First-principles data

When interstitial H (charge 0; with a neutral H atom or a hole on O) in low-density a-InGaZnO4 model with ρ = 5.53 g·cm⁻³ is calculated with LAK on r2SCAN geometries (remark: not checked against measurements; a learned potential made the glass; such forms are almost never the stable ones; most sites ionize in HSE06), the standard deviation σ of the entire electron paramagnetic resonance spectrum due to indium, gallium and hydrogen hyperfine splittings, mean of 10 sites is 17.7 mT, the second-moment width √M2 of the whole EPR spectrum from In, Ga and H hyperfine couplings (lowest of 10 sites) is 10.2 mT, the greatest overall electron spin resonance rms line width due to In, Ga and H hyperfine structure among 10 sites is 33.7 mT and the standard deviation (1σ) across 10 sites of the overall rms ESR linewidth from In, Ga and H hyperfine coupling is 7.2 mT.